fcc Rh Σ9 (221)[1-10] symmetrical tilt grain boundary with Mn impurity (Rh substitutional site, 3.6 Å off the boundary plane, 1 solute/0.87 nm²) was studied in r2SCAN (remark: this method missed its lab check), where its segregation energy relative to a substitutional site in bulk Rh (negative = favorable segregation) equals -0.12 eV.